{"compound": "zinc-blende InP", "system": "Sn_In–V_P pair, charge +1, spin 1/2, about Cs symmetry, nucleus: In with 4 P at 2.55 to 2.57 Å, 7.27 Å from the atom with the most spin, mean of 2 alike", "method": "hybrid DFT (HSE06)", "remark": "this charge is never the stable one; the isotropic part lacks core polarization", "¹¹⁵In isotropic hyperfine constant [MHz]": 83.6, "axial component of the ¹¹⁵In hyperfine tensor, (A∥ − a_iso)/2 [MHz]": 4.64}
{"compound": "bixbyite In2O3", "space_group": "Ia-3", "system": "N on O's site next to Zn on In's site, charge +3, spin 1/2, on the In site with 6 O at a mean 2.19 Å, about C1 symmetry, nucleus: In with 6 O at 2.10 to 2.24 Å, 3.03 Å from the atom with the most spin", "method": "DD-PBE0 on HSE06 geometries", "remark": "the isotropic part lacks core polarization", "¹¹⁵In isotropic hyperfine constant [MHz]": 106, "axial component of the ¹¹⁵In hyperfine tensor, (A∥ − a_iso)/2 [MHz]": 6.54}